Relaxed structures from a DFT study of As on Si's site near the interface of SiO2 on Si0.75Ge0.25(001) strained to Si

They can include metastable forms and reference structures, such as a clean host or a free molecule. Learned potentials proposed many of the starting structures, and made any amorphous part.

A periodic cell (AsGe20H6O69Si112, charge +1), relaxed in r2SCAN:
208
Lattice="10.8886 0 0 0 10.8886 0 0.5327 0.1803 30.2467" pbc="T T T"
O 2.838 8.211 0.132
O 8.349 2.711 0.227
Si 4.466 4.092 0.596
Si 1.687 7.103 0.551
Si 3.973 9.328 0.582
Si 1.31 1.309 0.694
Si 7.288 1.548 0.726
Si 7.472 7.386 0.733
Si 9.172 9.107 0.725
Si 9.46 3.792 0.8
Si 2.854 5.415 1.803
Si 2.861 0.058 1.935
Si 8.336 5.535 1.946
Si 0.123 8.206 1.945
Si 5.601 8.216 1.922
Si 5.719 2.758 2.04
Si 8.325 10.854 2.086
Si 0.067 2.634 2.16
Si 4.215 6.792 3.228
Si 4.229 1.42 3.304
Si 1.519 4.101 3.287
Si 1.49 9.579 3.305
Si 7.012 4.167 3.374
Si 9.711 6.824 3.352
Si 6.864 9.57 3.386
Si 9.627 1.31 3.499
Si 2.877 8.195 4.636
Si 2.882 2.784 4.692
Ge 0.15 5.435 4.744
Ge 5.54 5.469 4.726
Si 8.305 8.208 4.698
Ge 5.517 0.042 4.775
Si 8.317 2.783 4.777
Ge 0.14 10.845 4.821
Ge 1.513 1.434 6.134
Si 4.183 4.112 6.135
Ge 1.528 6.871 6.11
Ge 6.939 6.871 6.128
Si 4.152 9.531 6.123
Ge 6.919 1.444 6.16
Si 9.662 4.099 6.169
Si 9.61 9.516 6.168
Si 5.53 2.788 7.544
Si 2.858 5.485 7.529
Si 8.293 5.469 7.523
Si 5.537 8.228 7.524
Si 10.996 8.193 7.526
Si 2.836 10.907 7.524
Si 8.284 10.924 7.536
Si 11.008 2.765 7.561
Si 4.154 1.425 8.869
Si 9.612 1.417 8.907
Si 1.492 4.13 8.892
Si 6.92 4.125 8.887
Si 4.183 6.873 8.897
Si 9.629 6.851 8.878
Si 1.46 9.56 8.88
Si 6.898 9.585 8.884
Si 8.273 8.225 10.237
Ge 5.498 0.062 10.274
Si 2.849 2.79 10.277
Si 8.263 2.792 10.293
Ge 5.539 5.48 10.287
Ge 10.979 5.474 10.285
Si 2.833 8.245 10.278
Ge 10.965 10.901 10.298
Ge 1.47 1.438 11.671
Ge 6.842 1.473 11.702
Si 4.17 4.129 11.703
Si 9.597 4.142 11.689
Ge 1.476 6.879 11.694
Ge 6.936 6.882 11.678
Si 4.138 9.609 11.691
Si 9.558 9.55 11.672
Si 10.959 2.793 13.039
Si 5.536 8.266 13.017
Si 8.177 10.911 13.023
Si 2.808 0.081 13.112
Si 2.861 5.499 13.086
Si 8.278 5.504 13.109
Si 10.908 8.192 13.058
Si 5.494 2.844 13.171
Si 9.504 1.446 14.288
Si 1.438 4.141 14.398
Si 4.234 6.926 14.397
Si 6.875 9.549 14.442
Si 1.362 9.577 14.361
Si 4.121 1.468 14.528
Si 6.917 4.21 14.527
Si 9.603 6.854 14.516
Si 10.81 10.946 15.604
Si 2.752 8.226 15.663
Si 8.305 2.814 15.827
Ge 5.507 10.93 15.833
Si 2.928 3.049 15.865
Ge 10.959 5.404 15.887
Ge 5.732 5.786 15.927
Si 8.303 8.279 15.875
O 0.814 1.223 16.324
Si 7.138 1.209 17.116
Si 4.064 4.649 17.065
Si 1.715 6.668 17.09
Si 3.97 9.597 17.081
Si 9.4 9.92 17.134
O 2.27 2.788 17.401
O 8.255 0.113 17.618
Si 0.762 2.224 17.602
Si 9.76 3.724 17.561
O 2.923 5.699 17.604
Ge 7.045 7.144 17.557
H 3.062 10.516 17.829
O 6.402 1.857 18.417
O 4.612 3.845 18.359
O 1.142 7.488 18.37
H 9.135 2.707 18.493
O 10.157 9.398 18.49
O 9.473 5.072 18.556
Si 5.394 8.56 18.593
O 0.536 1.29 18.901
O 7.071 4.308 19.034
Si 5.894 3.231 19.098
Si 8.051 5.566 19.201
As 10.58 7.858 19.307
O 5.912 9.871 19.447
O 4.766 7.523 19.693
Si 10.968 1.414 20.447
O 5.513 2.981 20.622
O 0.637 8.531 20.632
O 9.368 1.222 20.677
O 8.107 5.941 20.808
O 0.519 2.881 20.931
Si 5.727 10.338 20.997
O 4.619 0.602 21.236
O 0.82 0.234 21.284
Si 4.776 7.56 21.316
O 7.139 10.9 21.502
Si 4.573 2.172 21.643
O 3.062 2.698 21.571
O 1.772 5.059 21.572
Si 11.146 9.667 21.723
Si 8.684 0.264 21.8
O 3.269 7.286 21.801
O 5.27 9.018 21.821
O 9.517 9.755 21.811
Si 1.67 3.46 21.898
O 5.772 6.432 21.888
Si 7.25 5.873 22.219
Si 2.486 6.113 22.567
O 7.121 4.351 22.774
O 5.233 2.442 23.098
O 0.89 9.281 23.149
O 8.814 0.954 23.248
O 1.169 3.18 23.406
O 3.578 5.225 23.364
O 7.875 6.792 23.409
O 1.466 6.752 23.634
Si 6.295 3.426 23.83
H 1.761 3.379 24.139
Si 0.733 8.069 24.207
O 10.079 7.706 24.403
Si 8.184 1.163 24.711
O 7.284 2.506 24.713
Si 8.645 7.13 24.801
O 5.49 4.385 24.866
Si 4.04 5.089 24.893
O 7.284 10.748 25.11
O 2.88 4.166 25.566
O 4.123 6.546 25.573
O 1.344 8.523 25.618
O 9.426 1.38 25.725
O 8.784 5.752 25.661
O 7.948 8.264 25.745
O 5.471 8.826 25.945
H 2.844 10.529 26.044
Si 6.948 9.498 26.091
O 0.847 2.676 26.377
Si 4.603 7.646 26.657
Si 2.184 9.389 26.69
Si 10.238 2.215 26.836
Si 2.128 3.538 26.85
Si 9.035 5.16 27.146
O 9.42 3.581 27.168
O 3.309 8.373 27.31
O 3.192 2.571 27.584
O 5.357 4.134 27.632
O 7.017 10.126 27.606
O 1.714 4.749 27.833
O 10.259 6.008 27.829
O 5.476 6.826 27.764
O 1.18 9.955 27.832
O 5.473 1.424 27.929
O 7.681 5.351 28.009
O 10.421 1.194 28.092
Si 4.655 2.787 28.225
Si 6.1 5.428 28.298
Si 6.241 0.192 28.664
Si 0.629 5.53 28.736
Si 11.075 10.777 28.802
O 9.95 9.762 29.401
O 1.407 6.749 29.469
H 7.722 7.332 29.545
O 5.166 10.177 29.487
O 7.29 0.894 29.676
O 4.503 3.079 29.818
O 10.924 4.493 29.821
O 5.848 5.336 29.911
H 2.361 2.441 29.953
O 0.976 0.362 30.131

A periodic cell (AsGe20H6O69Si112, charge +1), relaxed in r2SCAN:
208
Lattice="10.8886 0 0 0 10.8886 0 0.5327 0.1803 30.2467" pbc="T T T"
O 2.821 8.207 0.15
O 8.335 2.719 0.249
Si 4.412 4.122 0.63
Si 1.662 7.112 0.588
Si 3.945 9.328 0.62
Si 1.288 1.294 0.702
Si 9.152 9.11 0.745
Si 7.259 1.572 0.757
Si 9.447 3.789 0.836
Si 7.46 7.387 0.755
Si 2.82 5.426 1.838
Si 5.589 8.215 1.937
Si 2.838 0.055 1.957
Si 5.694 2.781 2.048
Si 8.329 5.537 1.965
Si 0.106 8.214 1.964
Si 8.302 10.86 2.091
Si 0.056 2.62 2.175
Si 4.223 1.418 3.316
Si 1.509 4.086 3.312
Si 4.211 6.787 3.25
Si 1.483 9.57 3.331
Si 7.009 4.163 3.391
Si 9.708 6.82 3.371
Si 6.86 9.564 3.402
Si 9.623 1.29 3.515
Si 2.882 8.19 4.642
Si 2.887 2.777 4.702
Ge 5.543 5.461 4.734
Si 8.307 8.203 4.705
Ge 5.517 0.038 4.78
Si 8.322 2.772 4.773
Ge 0.149 5.427 4.755
Ge 0.141 10.835 4.831
Ge 1.53 1.413 6.143
Si 4.201 4.097 6.147
Ge 1.544 6.857 6.118
Ge 6.953 6.854 6.137
Si 4.163 9.517 6.131
Ge 6.938 1.428 6.166
Si 9.671 4.077 6.174
Si 9.626 9.496 6.179
Si 0.138 2.746 7.55
Si 5.558 2.777 7.541
Si 8.311 5.447 7.517
Si 2.88 5.471 7.525
Si 5.555 8.212 7.517
Si 11.014 8.173 7.526
Si 2.855 10.891 7.524
Si 8.313 10.91 7.527
Si 4.197 1.399 8.863
Si 9.645 1.397 8.911
Si 1.526 4.097 8.877
Si 6.955 4.101 8.898
Si 9.661 6.808 8.876
Si 4.211 6.852 8.9
Si 1.485 9.538 8.884
Si 6.945 9.553 8.867
Si 8.307 8.183 10.211
Ge 5.568 10.933 10.235
Si 2.893 2.772 10.252
Si 8.309 2.771 10.296
Ge 11.014 5.42 10.265
Ge 5.575 5.46 10.285
Si 2.859 8.222 10.268
Ge 10.997 10.886 10.291
Si 9.599 9.498 11.641
Si 4.214 9.591 11.634
Ge 1.535 1.421 11.66
Ge 6.904 1.431 11.704
Si 4.223 4.088 11.693
Si 9.663 4.095 11.709
Ge 1.513 6.815 11.67
Ge 6.982 6.85 11.689
Si 2.943 0.086 13.041
Si 10.948 8.143 13.007
Si 5.565 8.259 12.993
Si 8.225 10.832 12.997
Si 11.02 2.733 13.064
Si 2.903 5.449 13.069
Si 8.341 5.47 13.103
Si 5.552 2.808 13.157
Si 1.527 9.503 14.178
Si 9.598 1.288 14.279
Si 1.562 4.072 14.428
Si 4.297 6.867 14.368
Si 6.865 9.546 14.443
Si 6.995 4.146 14.504
Si 9.616 6.882 14.515
Si 4.189 1.46 14.555
Si 11.112 10.854 15.474
Si 2.863 8.272 15.628
Si 8.362 2.647 15.725
Ge 10.967 5.393 15.818
Ge 5.77 5.715 15.863
Si 8.19 8.226 15.865
Ge 5.557 10.938 15.896
Si 3.009 2.975 15.978
O 1.153 1.104 16.172
Si 1.87 6.536 16.79
O 10.647 9.987 16.781
Si 10.042 3.595 17.046
Si 4.2 4.597 17.099
Si 3.973 9.634 17.131
Si 7.235 1.186 17.169
Si 9.188 9.628 17.381
Si 0.832 2.043 17.472
O 2.326 2.694 17.514
Ge 6.906 7.12 17.545
O 2.99 5.669 17.572
O 8.304 10.952 17.717
H 2.997 10.538 17.801
O 6.67 2.036 18.432
H 9.586 3.989 18.385
O 4.936 4.054 18.437
Si 5.318 8.528 18.649
O 0.355 1.178 18.748
O 9.485 8.862 18.809
As 10.7 7.583 19.105
Si 6.231 3.412 19.161
O 7.485 4.442 19.201
O 9.607 6.204 19.269
Si 7.983 5.977 19.444
O 5.911 9.82 19.483
O 4.688 7.506 19.769
Si 10.928 1.165 20.341
O 9.335 1.095 20.686
O 5.785 3.08 20.652
O 11.044 8.005 20.77
O 0.657 2.528 20.916
O 0.698 10.677 20.915
O 7.714 6.334 21.006
Si 5.63 10.364 20.996
O 4.639 0.744 21.066
O 3.22 2.905 21.305
Si 4.518 7.627 21.39
Si 4.682 2.296 21.531
O 1.558 4.919 21.64
O 7.044 10.834 21.586
O 2.99 7.226 21.724
Si 10.933 9.383 21.654
Si 1.739 3.298 21.832
O 4.915 9.147 21.802
Si 8.598 0.215 21.852
O 9.366 9.68 21.924
O 5.471 6.612 22.191
Si 6.976 6.088 22.441
Si 2.294 6.028 22.568
O 6.976 4.523 22.871
O 5.203 2.489 23.05
O 0.815 9.138 23.041
O 8.733 0.986 23.255
O 1.447 2.802 23.336
O 3.451 5.212 23.348
O 7.626 6.957 23.637
O 1.312 6.649 23.68
Si 6.202 3.482 23.861
H 1.898 3.212 24.083
Si 0.637 8.021 24.203
O 9.973 7.724 24.422
Si 8.107 1.204 24.727
O 7.217 2.557 24.704
O 5.338 4.364 24.905
Si 3.913 5.116 24.888
Si 8.555 7.207 24.942
O 7.213 10.788 25.131
O 4.045 6.585 25.534
O 2.745 4.209 25.558
O 1.288 8.544 25.566
O 9.346 1.431 25.737
O 8.719 5.802 25.744
O 7.963 8.359 25.923
O 5.445 8.837 25.939
H 2.767 10.556 25.998
Si 6.893 9.557 26.149
O 0.76 2.702 26.402
Si 4.543 7.67 26.635
Si 2.116 9.416 26.652
Si 10.157 2.238 26.873
Si 2.037 3.574 26.864
O 9.345 3.604 27.217
Si 8.967 5.186 27.223
O 3.248 8.409 27.27
O 3.119 2.62 27.585
O 6.936 10.198 27.643
O 5.287 4.165 27.653
O 5.4 6.843 27.746
O 1.644 4.795 27.835
O 1.103 9.974 27.786
O 10.186 6.03 27.911
O 5.382 1.461 27.968
O 10.345 1.196 28.107
O 7.604 5.373 28.064
Si 4.574 2.83 28.253
Si 6.02 5.46 28.325
Si 6.165 0.247 28.714
Si 0.582 5.551 28.784
Si 11.026 10.78 28.801
O 9.921 9.756 29.414
O 1.373 6.765 29.505
O 5.113 10.207 29.528
H 7.71 7.334 29.567
O 7.23 0.946 29.701
O 4.428 3.125 29.843
O 10.919 4.483 29.856
O 5.76 5.386 29.932
H 2.339 2.426 29.964
O 0.961 0.358 30.11

A periodic cell (AsGe20H6O69Si112, charge +1), relaxed in r2SCAN:
208
Lattice="10.8886 0 0 0 10.8886 0 0.5327 0.1803 30.2467" pbc="T T T"
O 8.34 2.711 0.249
O 2.828 8.199 0.15
Si 4.416 4.121 0.633
Si 1.669 7.105 0.592
Si 3.95 9.321 0.622
Si 1.292 1.284 0.703
Si 9.155 9.103 0.748
Si 7.262 1.566 0.759
Si 9.454 3.78 0.838
Si 7.466 7.378 0.758
Si 2.826 5.419 1.843
Si 5.594 8.206 1.938
Si 2.841 0.045 1.96
Si 5.697 2.774 2.048
Si 8.335 5.527 1.966
Si 0.111 8.207 1.965
Si 8.305 10.852 2.093
Si 0.061 2.61 2.177
Si 4.228 1.408 3.317
Si 1.515 4.075 3.314
Si 4.219 6.779 3.254
Si 1.489 9.559 3.335
Si 7.015 4.153 3.393
Si 9.715 6.809 3.373
Si 6.866 9.553 3.404
Si 9.628 1.279 3.517
Si 2.887 8.178 4.646
Si 2.892 2.765 4.704
Ge 5.549 5.45 4.737
Si 8.313 8.191 4.706
Si 8.327 2.76 4.775
Ge 0.154 5.415 4.756
Ge 0.146 10.824 4.834
Ge 5.522 10.916 4.781
Ge 1.537 1.401 6.146
Si 4.207 4.083 6.149
Ge 1.552 6.84 6.121
Ge 6.96 6.841 6.14
Si 4.17 9.505 6.134
Ge 6.945 1.414 6.168
Si 9.677 4.064 6.175
Si 9.633 9.48 6.181
Si 5.564 2.762 7.543
Si 8.318 5.432 7.519
Si 2.886 5.455 7.53
Si 0.133 8.155 7.527
Si 5.561 8.199 7.52
Si 2.861 10.878 7.527
Si 8.319 10.893 7.529
Si 0.145 2.733 7.552
Si 4.204 1.386 8.866
Si 9.653 1.38 8.909
Si 1.533 4.081 8.885
Si 6.962 4.086 8.899
Si 4.219 6.837 8.903
Si 9.67 6.79 8.879
Si 1.493 9.519 8.882
Si 6.952 9.536 8.872
Si 8.314 8.162 10.215
Ge 5.574 10.917 10.238
Si 2.9 2.752 10.26
Si 8.316 2.752 10.294
Ge 5.582 5.442 10.287
Ge 11.022 5.405 10.273
Si 2.866 8.206 10.271
Ge 11.008 10.868 10.286
Si 9.609 9.481 11.637
Si 4.224 9.576 11.638
Ge 1.543 1.389 11.662
Ge 6.909 1.417 11.707
Si 4.229 4.076 11.696
Si 9.674 4.065 11.71
Ge 1.524 6.799 11.677
Ge 6.994 6.827 11.692
Si 10.961 8.142 13.008
Si 5.561 8.219 12.99
Si 8.239 10.817 12.994
Si 11.045 2.712 13.061
Si 2.912 5.431 13.075
Si 8.348 5.435 13.103
Si 2.95 10.949 13.054
Si 5.558 2.794 13.161
Si 1.565 9.457 14.205
Si 9.607 1.273 14.28
Si 1.55 4.064 14.421
Si 4.279 6.874 14.379
Si 6.849 9.547 14.426
Si 6.999 4.123 14.521
Si 9.674 6.811 14.494
Si 4.191 1.457 14.56
Si 11.155 10.85 15.451
Si 8.383 2.631 15.746
Si 2.818 8.167 15.686
Ge 11.072 5.412 15.828
Si 8.138 8.093 15.785
Ge 5.749 5.698 15.86
Ge 5.54 10.917 15.904
Si 3.013 2.993 15.968
O 1.157 1.092 16.19
O 10.657 9.962 16.781
Si 10.063 3.637 17.023
Si 4.157 4.629 17.122
Si 1.769 6.618 17.106
Si 3.934 9.613 17.11
Si 9.124 9.653 17.081
Si 7.216 1.174 17.167
Si 0.831 2.071 17.461
O 2.336 2.693 17.507
Ge 6.866 7.125 17.565
O 2.988 5.668 17.658
O 8.291 10.874 17.704
H 2.992 10.546 17.79
O 4.952 4.02 18.406
H 9.613 3.987 18.378
O 1.051 7.304 18.426
O 6.695 1.999 18.463
O 11.217 1.213 18.739
Si 5.292 8.568 18.652
As 10.397 7.822 19.044
Si 6.237 3.396 19.15
O 7.497 4.425 19.179
O 9.597 6.256 19.239
Si 7.974 5.96 19.428
O 5.909 9.857 19.48
O 4.715 7.537 19.791
Si 10.907 1.255 20.329
O 5.788 3.093 20.647
O 9.312 1.187 20.678
O 11.004 8.133 20.652
O 0.641 2.624 20.876
O 0.673 10.779 20.937
O 4.597 0.776 21.048
O 7.718 6.312 20.994
Si 5.613 10.416 20.986
O 3.21 2.96 21.282
Si 4.538 7.668 21.408
Si 4.662 2.329 21.516
O 1.563 4.984 21.632
Si 10.902 9.46 21.614
O 7.016 10.937 21.566
Si 8.574 0.29 21.831
Si 1.732 3.365 21.808
O 3.011 7.285 21.754
O 4.939 9.191 21.812
O 9.319 9.736 21.83
O 5.494 6.655 22.21
Si 6.987 6.093 22.441
Si 2.302 6.078 22.57
O 6.964 4.529 22.873
O 5.176 2.509 23.038
O 0.764 9.16 22.993
O 8.74 0.997 23.261
O 1.428 2.845 23.302
O 3.447 5.244 23.351
O 7.679 6.955 23.617
O 1.307 6.695 23.674
Si 6.183 3.488 23.857
H 1.879 3.236 24.058
Si 0.638 8.072 24.188
O 9.985 7.777 24.469
Si 8.096 1.208 24.729
O 7.194 2.552 24.694
O 5.325 4.371 24.905
Si 3.902 5.124 24.891
Si 8.569 7.217 24.949
O 7.208 10.783 25.122
O 2.732 4.208 25.546
O 1.339 8.641 25.504
O 4.033 6.586 25.551
O 9.328 1.44 25.745
O 8.742 5.81 25.743
O 7.937 8.351 25.923
O 5.427 8.844 25.944
Si 6.878 9.559 26.148
H 2.818 10.613 26.073
O 0.753 2.696 26.4
Si 4.531 7.675 26.647
Si 2.133 9.456 26.657
Si 10.15 2.241 26.878
Si 2.03 3.573 26.857
O 9.345 3.612 27.222
Si 8.969 5.194 27.226
O 3.232 8.414 27.276
O 3.116 2.626 27.581
O 6.929 10.206 27.637
O 5.28 4.171 27.652
O 1.633 4.798 27.822
O 5.389 6.851 27.757
O 1.084 9.976 27.775
O 10.181 6.035 27.928
O 5.378 1.466 27.971
O 7.596 5.383 28.049
O 10.335 1.199 28.111
Si 4.569 2.835 28.253
Si 6.014 5.465 28.326
Si 6.161 0.25 28.715
Si 0.582 5.548 28.789
Si 11.018 10.781 28.802
O 9.917 9.755 29.416
O 1.381 6.755 29.509
O 5.113 10.205 29.528
H 7.718 7.326 29.569
O 7.231 0.945 29.7
O 4.425 3.13 29.842
O 10.927 4.471 29.856
O 5.766 5.384 29.934
H 2.346 2.416 29.967
O 0.963 0.354 30.104

A periodic cell (AsGe20H6O69Si112, net moment 1 μB), relaxed in r2SCAN:
208
Lattice="10.8886 0 0 0 10.8886 0 0.5327 0.1803 30.2467" pbc="T T T"
O 2.835 8.213 0.127
O 8.343 2.715 0.221
Si 4.456 4.097 0.613
Si 1.682 7.107 0.562
Si 3.969 9.327 0.592
Si 1.312 1.31 0.707
Si 7.283 1.554 0.735
Si 7.47 7.394 0.743
Si 9.171 9.111 0.738
Si 9.452 3.795 0.803
Si 2.845 5.42 1.805
Si 2.861 0.059 1.941
Si 8.334 5.538 1.947
Si 0.123 8.208 1.948
Si 5.597 8.22 1.927
Si 5.716 2.763 2.042
Si 8.32 10.861 2.086
Si 0.058 2.637 2.157
Si 4.211 6.795 3.237
Si 4.227 1.424 3.312
Si 1.511 4.103 3.292
Si 1.487 9.581 3.317
Si 7.01 4.171 3.383
Si 9.707 6.827 3.358
Si 6.86 9.577 3.391
Si 9.623 1.312 3.507
Si 2.875 8.199 4.635
Si 2.877 2.789 4.688
Ge 0.145 5.438 4.743
Ge 5.536 5.47 4.728
Si 8.301 8.214 4.693
Ge 5.514 0.046 4.776
Si 8.317 2.788 4.774
Ge 0.135 10.851 4.821
Ge 1.513 1.439 6.138
Si 4.177 4.113 6.141
Ge 1.525 6.874 6.113
Ge 6.937 6.877 6.131
Si 4.149 9.535 6.128
Ge 6.92 1.447 6.163
Si 9.657 4.104 6.174
Si 9.604 9.518 6.171
Si 5.527 2.79 7.536
Si 2.853 5.488 7.526
Si 8.29 5.477 7.52
Si 5.535 8.233 7.519
Si 10.989 8.194 7.516
Si 2.834 10.915 7.518
Si 8.28 10.927 7.531
Si 11.006 2.773 7.554
Si 4.156 1.427 8.872
Si 9.612 1.421 8.902
Si 1.49 4.132 8.897
Si 6.916 4.127 8.883
Si 4.182 6.875 8.895
Si 9.627 6.854 8.885
Si 1.459 9.558 8.87
Si 6.898 9.587 8.89
Si 8.27 8.229 10.235
Ge 5.495 0.065 10.27
Si 2.851 2.796 10.273
Si 8.26 2.796 10.277
Ge 5.535 5.479 10.278
Ge 10.976 5.475 10.282
Si 2.828 8.248 10.262
Ge 10.968 10.905 10.269
Ge 1.476 1.426 11.658
Ge 6.841 1.481 11.7
Si 4.173 4.135 11.707
Si 9.594 4.136 11.686
Ge 1.482 6.88 11.691
Ge 6.928 6.878 11.68
Si 4.132 9.606 11.685
Si 9.568 9.562 11.659
Si 10.951 2.767 13.008
Si 10.922 8.217 13.035
Si 5.508 8.253 13.006
Si 8.181 10.914 12.999
Si 2.815 0.082 13.104
Si 2.854 5.5 13.091
Si 8.279 5.502 13.097
Si 5.501 2.857 13.172
Si 9.505 1.434 14.29
Si 1.442 4.089 14.367
Si 4.22 6.925 14.426
Si 6.871 9.541 14.395
Si 1.376 9.58 14.368
Si 4.122 1.475 14.526
Si 6.924 4.224 14.539
Si 9.611 6.874 14.48
Si 10.812 10.932 15.603
Si 2.741 8.237 15.709
Si 8.324 2.823 15.823
Ge 11.003 5.442 15.785
Si 8.28 8.279 15.824
Ge 5.547 10.943 15.784
Si 2.909 3.032 15.871
Ge 5.727 5.782 15.944
O 0.794 1.206 16.359
Si 7.154 1.21 17.094
Si 4.06 4.627 17.063
Si 1.697 6.628 17.096
Si 4.032 9.632 17.054
Si 9.369 9.889 17.094
O 2.231 2.801 17.411
Ge 7.067 7.153 17.548
O 8.259 0.106 17.612
Si 0.736 2.214 17.629
O 2.92 5.679 17.607
Si 9.677 3.591 17.681
H 3.193 10.614 17.798
O 6.414 1.866 18.393
O 4.594 3.822 18.368
O 0.943 7.238 18.411
O 10.013 9.201 18.446
O 9.466 5.034 18.522
H 9.03 2.638 18.637
Si 5.427 8.577 18.582
O 0.536 1.25 18.93
As 0.843 8.932 18.899
O 7.046 4.338 19.038
Si 5.897 3.23 19.086
Si 8.065 5.577 19.18
O 5.941 9.872 19.469
O 4.742 7.555 19.673
Si 10.956 1.39 20.474
O 5.532 2.953 20.614
O 0.543 8.528 20.597
O 9.36 1.185 20.701
O 8.134 5.938 20.794
O 0.515 2.849 20.962
Si 5.729 10.325 21.016
O 0.8 0.192 21.296
O 4.617 0.587 21.251
Si 4.773 7.55 21.295
Si 4.587 2.162 21.641
O 3.073 2.682 21.562
O 1.777 5.028 21.587
O 7.125 10.892 21.56
Si 11.107 9.628 21.745
Si 8.671 0.256 21.845
O 5.785 6.425 21.843
O 3.266 7.261 21.779
O 5.256 9.004 21.828
Si 1.681 3.432 21.911
O 9.493 9.748 21.91
Si 7.265 5.875 22.195
Si 2.496 6.089 22.564
O 7.125 4.357 22.769
O 5.243 2.448 23.096
O 0.891 9.213 23.141
O 8.809 0.995 23.266
O 1.202 3.139 23.423
O 3.605 5.218 23.357
O 7.865 6.794 23.402
O 1.491 6.714 23.654
Si 6.299 3.438 23.831
H 1.784 3.371 24.153
Si 0.738 8.022 24.22
O 10.088 7.647 24.414
Si 8.179 1.182 24.732
O 7.281 2.525 24.731
Si 8.632 7.12 24.799
O 5.494 4.39 24.87
Si 4.044 5.092 24.895
O 7.278 10.762 25.114
O 2.876 4.175 25.563
O 4.124 6.553 25.567
O 1.34 8.501 25.625
O 9.422 1.386 25.744
O 8.744 5.748 25.672
O 7.955 8.281 25.727
O 5.475 8.826 25.942
H 2.831 10.515 26.028
Si 6.948 9.506 26.093
O 0.844 2.688 26.384
Si 4.607 7.648 26.658
Si 2.178 9.381 26.691
Si 10.239 2.221 26.853
Si 2.127 3.551 26.855
O 9.415 3.585 27.174
Si 9.027 5.163 27.157
O 3.312 8.374 27.307
O 3.194 2.582 27.58
O 5.362 4.134 27.635
O 7.014 10.131 27.606
O 1.714 4.764 27.832
O 10.26 6.013 27.815
O 5.482 6.825 27.757
O 1.172 9.954 27.824
O 5.465 1.423 27.931
O 7.681 5.351 28.032
O 10.431 1.198 28.101
Si 4.656 2.791 28.233
Si 6.098 5.429 28.312
Si 6.236 0.194 28.674
Si 0.623 5.538 28.741
Si 11.079 10.775 28.812
O 9.952 9.765 29.407
O 1.398 6.757 29.471
O 5.164 10.174 29.489
H 7.718 7.347 29.553
O 7.287 0.902 29.675
O 4.5 3.086 29.821
O 10.909 4.495 29.81
O 5.834 5.343 29.917
H 2.36 2.439 29.961
O 0.993 0.357 30.128
